crystal; system; functional; remark; Et − Ev (+2/0), Si [eV]; Et − Ev (+1/0), Si [eV]
nitrogen substituting for silicon with added hydrogen close to the interface between Si3N4 and Si(001); 4.3 Å from interface 1 on the Si side; r2SCAN meta-GGA; "one site in one model; one charge is only metastable; the passivant doesn't stay bonded at the defect; the same calculation in HSE06 missed its lab check"; -0.02; -0.23
O vacancy with added 2 H near the interface of SiO2 on Si(001) (model 3); within non-crystalline SiO2, 1.8 Å from interface no. 1; r2SCAN meta-GGA; "one site in one model; one charge is only metastable; the passivant doesn't stay bonded at the defect; its depth differs with its charge; the same calculation in HSE06 missed its lab check"; -1.44; -3.15